{"compound": "pseudomorphic Si0.5Ge0.5 on Si(001)", "system": "Si atom (bonded to 2 Si at 2.33 to 2.36 Å and 2 Ge at 2.39 to 2.43 Å; 3.9 Å from the defect's centre; 4.9 Å into the Si0.5Ge0.5 from the interface) at a Si vacancy (charge -1; spin moment 1 μB; 7.7 Å into the Si0.5Ge0.5 from the interface) in a stack", "method": "PBEsol ΔSCF on HSE06 geometries", "remark": "atoms' shifts narrowly missed their lab check; one small model of the interface; the mean of any spin-split line; the frozen core made Si's shifts 12% too large in test molecules", "Si 2p core-level shift relative to the same atom in the defect-free structure [eV]": -0.35}
{"compound": "SiO₂ on 4H-SiC(0001) and (000-1)", "system": "Si atom (bonded to 3 C at 1.94 to 1.96 Å and 1 Si at 2.59 Å; 1.6 Å from the defect's centre; 0.5 Å into the 4H-SiC from the interface at the Si face (0001) of 4H-SiC) at an O vacancy with added F (charge -1; 0.8 Å into the amorphous SiO2 from the interface at the Si face (0001) of 4H-SiC) in a stack", "method": "PBEsol ΔSCF on HSE06 geometries", "remark": "atoms' shifts narrowly missed their lab check; one small model of the interface; the passivant doesn't stay bonded at the defect; the frozen core made Si's shifts 12% too large in test molecules", "Si 2p core-level shift relative to the same atom in the defect-free structure [eV]": -0.88, "Si 2p initial-state shift referenced to the same atom without the defect [eV]": -0.49, "screening part of the defect-induced Si 2p core-level shift (same atom, with vs. without the defect) [eV]": -0.39}
{"compound": "structural model 3 of SiO₂ on (001)-oriented Si", "system": "Si atom (bonded to 2 O at 1.67 Å, 1 B at 1.95 Å and 1 Si at 2.39 Å; bonded to the added B; 0.4 Å into the amorphous SiO2 from the interface) at a Si dangling bond (backed by three Si, a centre of the Pb family) with B in place of the Si (charge -1; spin moment 1 μB; 1.1 Å into the Si from the interface) in a stack", "method": "HSE06 ΔSCF", "remark": "atoms' shifts narrowly missed their lab check; one small model of the interface; the mean of any spin-split line; the frozen core made Si's shifts 12% too large in test molecules", "Si 2p core-level shift relative to the same atom in the defect-free structure [eV]": -0.80}
{"compound": "monoclinic HfO2(001) on amorphous SiO2", "system": "Si atom (bonded to 3 O at 1.65 to 1.66 Å and 1 Si at 2.42 Å; 1.4 Å from the defect's centre; 5.2 Å into the amorphous SiO2 from the interface) at an O vacancy (charge 0; 6.2 Å into the amorphous SiO2 from the interface) in a stack", "method": "HSE06 ΔSCF", "remark": "atoms' shifts narrowly missed their lab check; one small model of the interface; the frozen core made Si's shifts 12% too large in test molecules", "ΔBE(Si 2p) vs. the interior mean of defect-free amorphous SiO₂ [eV]": -0.50}
{"compound": "Si₄O₅N₂/Si(001)", "system": "Si atom (bonded to 2 O at 1.65 to 1.68 Å, 1 N at 1.79 Å and 1 Si at 2.43 Å; 2.1 Å from the defect's centre; 1.5 Å into the amorphous Si4O5N2 from the interface) at an O vacancy with added H (charge +1; 0.1 Å into the Si from the interface) in a stack", "method": "HSE06 ΔSCF", "remark": "atoms' shifts narrowly missed their lab check; one small model of the interface; the frozen core made Si's shifts 12% too large in test molecules", "Si 2p core-level shift relative to the same atom in the defect-free structure [eV]": -0.32}
{"compound": "HfO₂/SiO₂ (IL)/Si(001)", "system": "Si atom (bonded to 4 O at 1.58 to 1.85 Å; 3.1 Å from the defect's centre; 2.2 Å into the amorphous SiO2 from the Si/SiO2 interface at the channel's lower face) at an O vacancy (charge +2; 2.6 Å into the amorphous SiO2 from the SiO2/HfO2 interface nearest the channel's lower face) in a stack", "method": "HSE06 ΔSCF", "remark": "atoms' shifts narrowly missed their lab check; one small model of the interface; includes a wider rearrangement of the stack; atoms move off their sites; the frozen core made Si's shifts 12% too large in test molecules; includes this model's interface dipole; not converged with the cell's size", "silicon 2p core-electron binding energy relative to its average inside the Si with the defect absent [eV]": 4.59}
{"compound": "Si₀.₇₅Ge₀.₂₅(001)/SiO₂ heterostructure with the Si₀.₇₅Ge₀.₂₅ epitaxially strained to Si", "system": "Si atom (bonded to 3 Si at 2.35 to 2.55 Å and 1 Ge at 2.47 Å; 2.1 Å from the defect's centre; 7.8 Å into the Si0.75Ge0.25 from the interface) at a Si vacancy (charge -2; 8.9 Å into the Si0.75Ge0.25 from the interface) in a stack", "method": "HSE06 ΔSCF", "remark": "atoms' shifts narrowly missed their lab check; one small model of the interface; the alloy is an ordered stand-in; the frozen core made Si's shifts 12% too large in test molecules", "Si 2p XPS chemical shift relative to the average binding energy inside defect-free Si₀.₇₅Ge₀.₂₅ [eV]": -0.87}